DFT results

With transition-state theory on rev-vdW-DF2//r²SCAN+rVV10, we obtain for the reaction O-H* + MoOCl4 → O-MoOCl3* + HCl at a full inhibitor layer of trimethoxy(propyl)silane (bound by Si(nPr)(OMe)3 + H* → SiC5H13O2* + CH4O; 2.8 per nm²), less one molecule per cell, on OH-terminated amorphous SiO$_{2}$ (4.1 OH nm⁻²) (A = 1.45 nm², P = 10 Pa) (remark: not checked against measurements; one patch of a glass that a learned potential made; the slab has a lower form; with estimated vibrations) a log10 of the net rate per site in s⁻¹ at 250 °C, ignoring competing reactions of -0.2, a log10 of the net rate per site in s⁻¹ at 400 °C, ignoring competing reactions of -0.3 and a log10 of the net rate per site in s⁻¹ at 550 °C, ignoring competing reactions of -0.4.